DFT results

Calculations on the first reaction intermediate formed when the OH⁻ ion cleaves the Si-Ge bond of Si(GeH3)(OH)2-GeH3 (a model cluster for SiGe) in aqueous solution (3 further explicit waters, etchant at 1 mol/L, associative path; at this point: adduct) with ωB97M-V/SMD//B3LYP-D4 yield a Si-Ge Wiberg bond order (bond to the leaving group) of 0.70, an intrinsic atomic orbital charge on the central Si of 1.29 e and an intrinsic atomic orbital charge on the leaving Ge of -0.01 e.